{"formula": "the gas-phase reaction GeI3 → GeI2 + I", "xc": "a collision-limit estimate on ωB97M(2)//PBE0-D3(BJ)", "remark": "not checked against measurements", "log10 of an upper bound on the high-pressure rate constant in s⁻¹ (200 °C)": 5.3, "log10 of an upper bound on the high-pressure rate constant in s⁻¹ (300 °C)": 7.2, "log10 of an upper bound on the high-pressure rate constant in s⁻¹ (400 °C)": 8.6}
{"formula": "gas-phase reaction PMe2(NMe2) → PMe2 + NMe2", "xc": "a collision-limit estimate on CCSD(T)//PBE0-D3(BJ)", "remark": "not checked against measurements", "log10 of an upper bound on the high-pressure rate constant in s⁻¹ (200 °C)": -12.7, "log10 of an upper bound on the high-pressure rate constant in s⁻¹ (300 °C)": -7.1, "log10 of an upper bound on the high-pressure rate constant in s⁻¹ (400 °C)": -3.2}
{"formula": "gas-phase reaction Al(mmp)3 → Al(mmp)2 + mmp", "case": "mmp: 1-methoxy-2-methyl-2-propoxo", "xc": "a collision-limit estimate on PBE0-D3(BJ)", "remark": "not checked against measurements", "log10 of an upper bound on the high-pressure rate constant in s⁻¹ (200 °C)": -33.0, "log10 of an upper bound on the high-pressure rate constant in s⁻¹ (300 °C)": -23.5, "log10 of an upper bound on the high-pressure rate constant in s⁻¹ (400 °C)": -16.8}
{"formula": "the gas-phase reaction [Sn(OH)2]2 → 2 Sn(OH)2", "xc": "a collision-limit estimate on r²SCAN-D4//PBE0-D3(BJ)", "remark": "not checked against measurements", "log10 of an upper bound on the high-pressure rate constant in s⁻¹ (200 °C)": 1.3, "log10 of an upper bound on the high-pressure rate constant in s⁻¹ (300 °C)": 4.3, "log10 of an upper bound on the high-pressure rate constant in s⁻¹ (400 °C)": 6.4}
{"formula": "gas-phase reaction SiHF3 → SiF3 + H", "xc": "a collision-limit estimate on PBE0-D3(BJ)", "remark": "not checked against measurements", "log10 of an upper bound on the high-pressure rate constant in s⁻¹ (200 °C)": -27.0, "log10 of an upper bound on the high-pressure rate constant in s⁻¹ (300 °C)": -19.4, "log10 of an upper bound on the high-pressure rate constant in s⁻¹ (400 °C)": -14.0}
{"formula": "gas-phase reaction AsMe2(hmds) → AsMe2 + hmds", "case": "hmds: bis(trimethylsilyl)amido", "xc": "a collision-limit estimate on ωB97M(2)//PBE0-D3(BJ)", "remark": "not checked against measurements", "log10 of an upper bound on the high-pressure rate constant in s⁻¹ (200 °C)": -12.4, "log10 of an upper bound on the high-pressure rate constant in s⁻¹ (300 °C)": -6.6, "log10 of an upper bound on the high-pressure rate constant in s⁻¹ (400 °C)": -2.6}
{"formula": "the gas-phase reaction TaCl4(NHEt) → TaCl4 + NHEt", "xc": "a collision-limit estimate on CCSD(T)//PBE0-D3(BJ)", "remark": "not checked against measurements", "log10 of an upper bound on the high-pressure rate constant in s⁻¹ (200 °C)": -18.2, "log10 of an upper bound on the high-pressure rate constant in s⁻¹ (300 °C)": -11.6, "log10 of an upper bound on the high-pressure rate constant in s⁻¹ (400 °C)": -7.0}
{"formula": "the gas-phase reaction V(tBu)Cl3 → VCl3 + tBu", "xc": "a collision-limit estimate on ωB97M(2)//PBE0-D3(BJ)", "remark": "not checked against measurements", "log10 of an upper bound on the high-pressure rate constant in s⁻¹ (200 °C)": -0.6, "log10 of an upper bound on the high-pressure rate constant in s⁻¹ (300 °C)": 2.9, "log10 of an upper bound on the high-pressure rate constant in s⁻¹ (400 °C)": 5.4}
{"formula": "the gas-phase reaction Cu(OtBu) → Cu + OtBu", "xc": "a collision-limit estimate on ωB97M-V//PBE0-D3(BJ)", "remark": "not checked against measurements", "log10 of an upper bound on the high-pressure rate constant in s⁻¹ (200 °C)": -12.1, "log10 of an upper bound on the high-pressure rate constant in s⁻¹ (300 °C)": -7.1, "log10 of an upper bound on the high-pressure rate constant in s⁻¹ (400 °C)": -3.6}
{"formula": "gas-phase reaction InH2Me → InH2 + Me", "xc": "a collision-limit estimate on r²SCAN-D4//PBE0-D3(BJ)", "remark": "not checked against measurements", "log10 of an upper bound on the high-pressure rate constant in s⁻¹ (200 °C)": -9.6, "log10 of an upper bound on the high-pressure rate constant in s⁻¹ (300 °C)": -4.9, "log10 of an upper bound on the high-pressure rate constant in s⁻¹ (400 °C)": -1.6}
{"formula": "gas-phase reaction [Y(OH)3]2 → 2 Y(OH)3", "xc": "a collision-limit estimate on r²SCAN-D4//PBE0-D3(BJ)", "remark": "not checked against measurements", "log10 of an upper bound on the high-pressure rate constant in s⁻¹ (200 °C)": -10.8, "log10 of an upper bound on the high-pressure rate constant in s⁻¹ (300 °C)": -5.7, "log10 of an upper bound on the high-pressure rate constant in s⁻¹ (400 °C)": -2.2}
{"formula": "gas-phase reaction BiEtCl2 → BiCl2 + Et", "xc": "a collision-limit estimate on ωB97M-V//PBE0-D3(BJ)", "remark": "not checked against measurements", "log10 of an upper bound on the high-pressure rate constant in s⁻¹ (200 °C)": -2.1, "log10 of an upper bound on the high-pressure rate constant in s⁻¹ (300 °C)": 1.7, "log10 of an upper bound on the high-pressure rate constant in s⁻¹ (400 °C)": 4.3}